Computed values

* YHf$_{2}$N$_{3}$, (11$\bar{2}$0) surface slab, approximately 10 Å thick, indexed in the ordered unit cell, with La on the outermost Y sites: r2SCAN theoretical band gap 0.0 eV